DFT results

PET-OMat-S (machine-learned potential) run on Heusler Co2MnGa finished: incompressibility = 198 GPa
PBE run on Ge3 Hf3 N8 [P-6, No. 174], at a pressure of 10 GPa finished: cell length a = 8.268 Å, c lattice constant = 3.232 Å, ρ = 7.511 g/cm3, nearest-neighbor distance averaged over all atoms = 1.892 Å, average Hf-site bond length (4 nearest neighbors) = 2.039 Å
PBE run on Ba3 O9 Sn2 Zr1 [Cmmm, No. 65] finished: ρ = 6.636 g/cm3, nearest-neighbor distance averaged over all atoms = 2.261 Å, cell length a = 5.921 Å, cell length b = 17.76 Å, c lattice constant = 4.210 Å, average Sn-site bond length (6 nearest neighbors) = 2.094 Å
PBEsol run on Al2 Lu1 O6 Y1 [R3, No. 146] finished: electron band mass = 0.44 m0
SevenNet-l3i5 (machine-learned potential) run on Bi1 Cr4 Li1 O8 [I-4m2, No. 119], uniaxial strain ε = +1.2% along [100] (remark: doubtful) finished: E(ε) − E(0) = 0.476 meV/atom, uniaxial stress (+ tensile, − compressive) = 1.061 GPa
r2SCAN run on C1 N2 Ta3 [Amm2, No. 38], uniaxial strain ε = +2.25% along [010] finished: average DOS within approximately ±0.4 eV of the Fermi level = 0.212 states/eV per atom
PBE run on LiInHf2O6 [Pmm2] finished: theoretical smallest valence-to-conduction band gap at the same k-point = 2.378 eV
PBEsol run on KScHf2O6 [Amm2] (remark: doubtful) finished: electron band mass = 1.86 m0